B6N5Sb [P-6m2] was studied in r2SCAN+D3(BJ), where its crystal density equals 3.057 g/cm3, its nearest-neighbor distance averaged over all atoms equals 1.640 angstrom, its lattice parameter a equals 2.841 angstrom, its unit cell dimension c equals 19.94 angstrom and its avg. NN distance at the Sb site (3 neighbors) equals 1.640 angstrom. tetragonal NbLiO3 [P4mm] was studied in DFT (PBEsol), where its crystal density equals 3.966 g/cm3, its nearest-neighbor distance averaged over all atoms equals 1.925 angstrom, its lattice parameter a equals 3.897 angstrom, its unit cell dimension c equals 4.076 angstrom and its avg. NN distance at the Li site (12 neighbors) equals 2.684 angstrom. Experiment gives NbLiO3 (ilmenite, R3c) a density of 4.628 g/cm³ (single crystal). Within r2SCAN+D3(BJ), hexagonal GaNaSeTe [P-6m2] is found to have a crystal density of 3.995 g/cm3, a nearest-neighbor distance averaged over all atoms of 2.635 angstrom, a lattice parameter a of 4.113 angstrom, a unit cell dimension c of 16.98 angstrom and an avg. NN distance at the Na site (4 neighbors) of 2.952 angstrom. Within DFT (PBE), trigonal Ga2BiN3 [P3m1] is found to have a crystal density of 7.446 g/cm3, a nearest-neighbor distance averaged over all atoms of 2.041 angstrom, a lattice parameter a of 3.328 angstrom, a unit cell dimension c of 9.079 angstrom and an avg. NN distance at the Bi site (4 neighbors) of 2.393 angstrom. Within r2SCAN meta-GGA, hexagonal Pd3Co [P6_3/mmc] is found to have a crystal density of 11.04 g/cm3, a nearest-neighbor distance averaged over all atoms of 2.679 angstrom, a lattice parameter a of 5.421 angstrom, a unit cell dimension c of 4.468 angstrom and an avg. NN distance at the Pd site (12 neighbors) of 2.722 angstrom. CuC6 [P6/mmm] was studied in DFT (PBEsol), where its crystal density equals 3.725 g/cm3, its nearest-neighbor distance averaged over all atoms equals 1.556 angstrom, its lattice parameter a equals 4.328 angstrom and its avg. NN distance at the Cu site (12 neighbors) equals 2.363 angstrom. monoclinic TiTaSiGe [Pm] was studied in DFT (PBEsol), where its crystal density equals 8.933 g/cm3, its nearest-neighbor distance averaged over all atoms equals 2.522 angstrom, its lattice parameter a equals 5.042 angstrom, its b-axis lattice constant equals 3.727 angstrom, its unit cell dimension c equals 6.519 angstrom and its ∠(a, c) of the conventional cell equals 90.38 °. Within DFT (PBE), tetragonal Sn2CaSrO6 [P4/mmm] is found to have a crystal density of 5.645 g/cm3, a nearest-neighbor distance averaged over all atoms of 2.202 angstrom, a lattice parameter a of 4.078 angstrom, a unit cell dimension c of 8.155 angstrom and an avg. NN distance at the Sn site (6 neighbors) of 2.039 angstrom.